Simulation summary

We ran RPBE//r2SCAN+rVV10 on the reaction Ge2H6(g) → GeH3* + GeH3* (dissociative adsorption; the two halves go to facing atoms of two dimer rows) at whichever two nearby dimer atoms give the lowest path (bare Si and bare Si) on clean Si(001)-2×1, calculated in a cell of four dimers (1.18 nm² cell) (remark: not checked against measurements) and found that its E_ads of the unreacted molecule (negative = bound) is 0.07 eV and its reaction energy for the lowest-energy site found, from separated reactants to product is -1.76 eV.